Simulation summary

At the HSE06 level, monoclinic O13Ti5W (P21/c) shows a formation energy from the elements of -2.94 eV atom⁻¹.
At the Boltzmann equation in r²SCAN level, monoclinic AlBe2LiS4 (Pc) (temperature: 300, grain: 20) shows a direction-averaged lattice contribution to the thermal conductivity at 300 K from Boltzmann transport theory at the r2SCAN level of 27.18 W m-1 K-1, a 300 K lattice thermal conductivity (LTC) in the lowest-κ direction from r2SCAN Boltzmann transport calculations of 25.19 W m-1 K-1, a lattice thermal conductivity anisotropy ratio κ_max/κ_min at 300 K (BTE, r2SCAN) of 1.16, a ⟨Γ/ω⟩ (phonon BTE, r2SCAN, 300 K) of 0.69 %, a relative coherence contribution to the lattice thermal conductivity at 300 K (BTE, r2SCAN) of 0.50 % and a mean phonon thermal conductivity κph at 300 K and 20 nm grain size calculated with the r2SCAN functional of 5.1 W m-1 K-1.
According to r²SCAN, tetragonal BBe2CuS4 (I-4) has a volume of 14.3 Å3/atom.
At the rev-vdW-DF2 level, orthorhombic SnO (stannous oxide) (Cmce) shows a formation energy from the elements of -1.29 eV atom⁻¹. When SnO (P4/nmm) is measured, the formation enthalpy is -285.8 kJ/mol (298 K).
At the r²SCAN level, Pb2SnO6 (C2/m) shows a computed E_gap of 0.56 eV.
According to r²SCAN, tetragonal C3Nb2Zr (P4/nmm) has a volume of 11.8 Å3/atom.
At the r²SCAN+rVV10 level, zinc-blende aluminium nitride (temperature: 300) shows a c-axis lattice thermal conductivity at 300 K from the Boltzmann transport equation with r2SCAN of 321.45 W m-1 K-1. As measured, AlN (P63mc) has a thermal conductivity of 180 W/(m K) (substrate ceramic).
At the r²SCAN+rVV10 level, orthorhombic ordered Mg0.5Cd0.5Sb2 (F222) (temperature: 300) shows a c-axis lattice thermal conductivity at 300 K from the Boltzmann transport equation with r2SCAN of 2.93 W m-1 K-1.